1. Ni₃Si (trinickel silicide) [Pm3̄m], ordered fcc (L1_2), tensile axis ∥ [110], σ_ij = 0 except for the axial component: r2SCAN minimum acoustic wave modulus ρv_min² (2.5% strain in tension) 76.7 GPa
2. reaction Co(EtCp)2* → Co(EtCp)* + (EtCp)* on Si-terminated CoSi2(111) precovered with 8.1 H per nm², slab cell with a surface area of 1.49 nm²: rev-vdW-DF2 (remark: this method missed its lab check on clean surfaces' barriers; the layer has a lower arrangement that the search missed; the saddle is mainly another motion than the bond's breaking; it binds differently on the clean surface; the clean surface's value is doubtful) ΔE_a,app (covered − clean), with gas-phase reference states -0.17 eV
3. hydroxylated α-cristobalite SiO₂(101) (single silanols, 4.9 OH/nm²), Mg atom (in C5H5MgO3; bonded to C, and to 4 O of the surface) of the adsorbed product of the step O-Mg(C5H5)* + O3 → O-Mg(C5H5O3)* (earlier: MgCp2 binds at O-H and loses Cp as CpH), adsorbed at an areal density of 0.61/nm²: r²SCAN+rVV10 (remark: the product may have lower forms) bond length d(Mg-C) 2.19 angstrom, minimum Mg–O bond distance to the substrate 1.90 angstrom, largest Mg(adsorbate)–O(surface) bond distance 2.33 angstrom, height z (z = 0 at the top heavy atom of the adsorbate-free surface) 0.3 angstrom
4. one additional Cl atom incorporated in an amorphous Ru₃₇Ta₃₇N₂₆ matrix, in one cell, at the highest saddle of the easiest endless path, with nearby atoms Ru 2.23, Ru 2.26, Ta 2.37, Ta 2.40, Ru 2.48, Ta 2.90 Å away, without zero-point energy: RPBE on rescaled r²SCAN geometries (remark: not checked against measurements; an unconverged hop may be higher; for H in metallic glasses such barriers are mostly above the measured ones; a learned potential made the glass) E_a for permeation from Cl₂(g) per atom 4.14 eV
5. Si(111) surface with each topmost Si atom bonded to one H atom, etch step (*Si)3Si(CH3) + HCl(g) → (*Si)2SiCl(CH3) + *SiH (HCl breaking the Si-Si back bond), A_cell = 1.15 nm²: HSE06-D3(BJ)//r²SCAN+rVV10 (remark: not checked against measurements) initial-state adsorption energy E_ad (negative for binding) -0.19 eV, reaction energy from separated reactants to product 0.27 eV
6. diffusion of the pair of substitutional S and a vacancy on Ru sites along the coincidence interface of RuAl(110) with Si-terminated 3C-SiC(111), 13:20 supercell match, relative rotation 16.1°, with the strain (0.8% and -1.3%) applied to SiC: PBEsol (remark: the same calculation in r2SCAN missed its lab check; an idealized interface; the defect's lowest form includes an antisite, and might come apart; a path might leave an antisite behind) lowest-direction migration energy relative to bulk 1.74 eV, migration barrier in the easiest direction minus the bulk's, plus the segregation energy 0.52 eV
7. Si3N4, recoiling N atom, β-Si3N4 structure, on a threefold axis, bonded to 3 Si, 182-atom cell at 0 K, kicked along [-0.96 1 -0.04 0.97], 15° from pointing at a bonded neighbour, on a line that passes 0.5 Å from the Si atom 1.7 Å ahead, one trajectory after a recoil of 42.8 eV: r2SCAN (remark: not checked against measurements) maximum potential energy along the trajectory relative to the perfect crystal 34.21 eV
8. ZnInGaO₄ (indium gallium zinc oxide) [R3m], substitutional Ag impurity at the Ga site, ordered host, 1×10²⁰ defects per cm³ in charge state 0: r²SCAN + T-matrix and Boltzmann transport (remark: this method missed its lab check; the real, disordered material conducts heat much less well) mean phonon-defect scattering rate τ⁻¹ at 0.5 THz from the mass perturbation V_M alone 0.0018 ns⁻¹, mean phonon-defect scattering rate τ⁻¹ at 1 THz from the mass perturbation V_M alone 0.030 ns⁻¹, mean phonon-defect scattering rate τ⁻¹ at 1.5 THz from the mass perturbation V_M alone 0.19 ns⁻¹, mean phonon-defect scattering rate τ⁻¹ at 2 THz from the mass perturbation V_M alone 0.53 ns⁻¹, mean phonon-defect scattering rate τ⁻¹ at 3 THz from the mass perturbation V_M alone 1.1 ns⁻¹, mean phonon-defect scattering rate τ⁻¹ at 4 THz from the mass perturbation V_M alone 12 ns⁻¹
9. diamond (carbon), pair made of substitutional S and the H interstitial, charge +1, C3v symmetry, local vibrational mode: the highest of 2, mainly a stretch of S-H: HSE06 at r²SCAN's lattice harmonic vibrational frequency 3184 cm-1
10. polar o-phase (Pca21) Hf₀.₅Zr₀.₅O₂ (111) layer between two grounded Pt (111) contacts, 6 cation planes thick, ordered alloy, fcc Pt strained to fit the film, abrupt single-domain model, polarization counted from cubic fluorite, with 1/2 O added for each outermost cation at its top interface, at the top electrode: r²SCAN+rVV10 (remark: this method missed its lab check; an electrode reconstructed; includes any change in the interface's bonding) Φ_n(P away from electrode) − Φ_n(P toward electrode) -0.39 eV, effective screening length of the electrodes -0.050 angstrom
11. thermal Cu ALD on Cu(111) using Cu(P(CH₃)₃)Cp followed by (CH₃)₃CNH₂, doses: 10 Pa for 2 s then 100 Pa for 10 s, with 5 s purges: a mean-field microkinetic model on RPBE//rev-vdW-DF2 (worse than guessing on published processes) (remark: this model missed its lab check; the precursor already loosens a ligand as it lands; the model has no sink for the precursor's carbon, so any that stays limits growth; no growth of Cu; that may be false, as this functional puts deposition too far uphill) net GPC (Cu, 100 °C) 0.00 atoms/nm², net GPC (Cu, 200 °C) 0.00 atoms/nm², net GPC (Cu, 300 °C) 0.00 atoms/nm², net GPC (Cu, 400 °C) 0.00 atoms/nm²
12. m-zirconia, pair made of a substitutional Si impurity at the Zr site and an O interstitial, charge +1, spin 1/2, about C1 symmetry, nucleus: O with 1 Si at 1.78 Å and 2 Zr at 2.10 to 2.22 Å, 2.3 Å from the atom with the most spin: HSE06 isotropic ¹⁷O hyperfine constant A_iso -14.3 MHz, electron–nuclear dipolar coupling constant T for ¹⁷O (A∥ = A_iso + 2T) -13.0 MHz, C_Q(¹⁷O) -3.14 MHz, quadrupole asymmetry parameter 0.14, spin-up minus spin-down electron count in the atom's Voronoi cell 0.074 electrons, integrated s spin density inside the atomic PAW sphere 0.002 electrons
13. P42/nmc HfO₂ containing 3.12 cation% Sr, compensating O vacancies on 1.56% and further uncompensated O vacancies on 1.56% of the O sites, no applied stress, one SQS realization with cell contents Hf₃₁SrO₆₂: r2SCAN (remark: not checked against measurements; the tetragonal cell is distorted, and is tetragonal only on average) smallest of the three pseudocubic lattice parameters 5.091 angstrom, intermediate pseudo-cubic cell parameter 5.093 angstrom, length of the longest pseudocubic cell edge 5.164 angstrom
14. Ti (titanium) [P6₃/mmc], (112̄7) surface, vicinal to (0001), no surface reconstruction: LDA on rescaled PBEsol geometries (remark: not checked against measurements) γ_surf 2.38 J/m2; vs experimental value: Ti (Im-3m): mean surface energy 1.69 J/m² (solid at melting point)
15. beta-gallium oxide, pair made of a substitutional Ca impurity at the Ga site and a substitutional Sn impurity at the Ga site, lowest-energy configuration for each charge state: HSE06 (remark: the supercell may bias an open shell's anisotropy; not checked against measurements) minimum eigenvalue of the elastic dipole tensor P(q = +1), electron chemical potential at the VBM (positive for a defect that expands the host) 17.5 eV, middle eigenvalue of the elastic dipole tensor, charge state +1, E_F at the valence band maximum (positive for lattice expansion) 22.0 eV, maximum principal elastic dipole, charge +1, E_F − E_VBM = 0 (positive for expansion) 25.7 eV
16. O dangling bond (backed by one Si) with added F near the interface of SiO2 on Si(001) (model 2), z = 3.8 Å into amorphous SiO₂, with z = 0 at interface 2: TASK (remark: one site in one model; shallow levels aren't counted; a lower structure may be missing; the passivant doesn't stay bonded at the defect; the defect moves or rebonds away from this site; its depth differs with its charge) charge state stable for all Fermi levels in the Si band gap -1 e
17. C on O's site near the interface of amorphous SiO2 on amorphous InGaZnO4, 1.7 Å into the amorphous InGaZnO4 from interface 1: HSE06 (remark: one site in one model; one charge is only metastable; includes a wider rearrangement of the stack; an unsure charge correction; its depth differs with its charge; this method missed its lab check) +6/+5 trap level above the valence band edge of amorphous InGaZnO₄ 4.23 eV
18. Ge(111) surface with each topmost Ge atom bonded to one H atom, etch step (*Ge)SiBr3 + HF(g) + H2O(g) → *GeH + H2O(g) + SiBr3F(g) (HF breaking the last Si-Ge back bond, with H2O as the proton's relay), A_cell = 1.25 nm²: r²SCAN+rVV10 product Ge-H bond length (new bond) 1.54 angstrom
19. normal Si-Si bond close to the SiO₂/Si₀.₂₅Ge₀.₇₅(001) interface, with the Si₀.₂₅Ge₀.₇₅ relaxed, d_int = 0.7 Å (in Si₀.₂₅Ge₀.₇₅, from interface #2): r2SCAN (remark: one site in one model; shallow levels aren't counted) defect charge q stable over the whole Si₀.₂₅Ge₀.₇₅ bandgap 0.00 e
20. 4H-silicon carbide, pair made of a substitutional Al impurity at the Si site and a substitutional P impurity at the C site, 4H host, defect charge 0, C site (C–Si 4 × 1.89 Å) and Si site (Si–C 4 × 1.88–1.89 Å): r2SCAN C Bader charge (mean of 3 atoms, 2.4 Å from defect centre) -2.79 e, Si Bader charge (mean of 3 atoms, 2.7 Å from defect centre) 2.66 e, Si Bader charge (mean of 4 atoms, 3.2 Å from defect centre) 2.75 e, Si Bader charge (mean of 3 atoms, 3.7 Å from defect centre) 2.74 e, Bader effective charge of an individual C atom at a distance of 3.9 Å from the defect center -2.74 e, Bader effective charge of an individual Si atom at a distance of 4.3 Å from the defect center 2.72 e
21. TiBr4 adsorbed on Si-terminated C54-TiSi2(111) precovered with 3.7 N(CH3)2 per nm², 1.36 nm² cell: rev-vdW-DF2 (remark: a rough estimate, and no saddle; the path's top lies elsewhere) molecular penetration barrier of the covering layer, gas-phase reference 0.41 eV
22. SiH3(NMe2) adsorbed on fluorinated bixbyite Y2O3(111), with 9.3 F per nm², non-dissociative adsorption, θ = 0.52 nm⁻²: r²SCAN+rVV10 (remark: one of several forms of this termination) shortest N-Y bond length between adsorbate and surface 2.47 angstrom, shortest H-Y bond length between adsorbate and surface 2.29 angstrom, shortest Si-O bond length between adsorbate and surface 1.72 angstrom, largest-magnitude change in Si-N bond length on adsorption (signed) 0.184 angstrom, largest-magnitude change in Si-H bond length on adsorption (signed) 0.114 angstrom, largest-magnitude change in C-N bond length on adsorption (signed) 0.012 angstrom
23. hydroxylated monoclinic HfO₂ (1̄11) facet with 2.3 terminal OH and 2.3 μ-OH groups per nm², Zn atom (bonded to 2 C, and to O and Hf of the surface) of intact adsorbed ZnMe2, adsorbed at an areal density of 0.76/nm²: r²SCAN ΔSCF on r²SCAN+rVV10 geometries (remark: not checked against measurements) core-level Zn 2p3/2 binding-energy shift (relative to Zn bonded to 2 C in gaseous ZnMe2) -1.90 eV, initial-state part of the Zn 2p3/2 shift (relative to Zn bonded to 2 C in gaseous ZnMe2) -0.46 eV, final-state (screening) part of the Zn 2p3/2 shift (relative to Zn bonded to 2 C in gaseous ZnMe2) -1.44 eV
24. reaction Ru(Me-amd)2(CO)2* → Ru(Me-amd)2(CO)* + CO* on Ru(0001) precovered with 10.1 H per nm², 1.59 nm² cell, Me-amd: N,N'-dimethylacetamidinate: harmonic transition-state theory on r²SCAN+rVV10//rev-vdW-DF2 (remark: the same calculation in rev-vdW-DF2 missed its lab check on clean surfaces' barriers; the search may have missed a lower arrangement of the layer; may be too fast, as any rise to the separated fragments isn't counted) log10 of the forward rate constant in s⁻¹ at 400 °C 10.0